(101)-oriented alpha-cristobalite SiO2 with a silanol number of 4.9 OH/nm2 (all single silanols), reaction O-SiH3* + H2Se → O-SiH2(SeH)* + H2 (co-reactant's ligand exchange; following O-H* + SiH3(NiPr2) → O-SiH3* + HNiPr2; the grafted Si is bonded to one O of the surface), 1.63 nm² cell / transition-state theory on rev-vdW-DF2//r2SCAN+rVV10 (remark: r2SCAN+rVV10 missed its lab check on barriers) / lg(r/s⁻¹) per vacant site for reaction from the gas phase at 100 °C and 1 Torr: -15.9 / lg(r/s⁻¹) per vacant site for reaction from the gas phase at 200 °C and 1 Torr: -12.3 / lg(r/s⁻¹) per vacant site for reaction from the gas phase at 300 °C and 1 Torr: -9.9 / lg(r/s⁻¹) per vacant site for reaction from the gas phase at 400 °C and 1 Torr: -8.2 / log10(kf/s⁻¹) at 100 °C starting from the adsorbed pre-reaction complex: -10.6 / log10(kf/s⁻¹) at 200 °C starting from the adsorbed pre-reaction complex: -6.2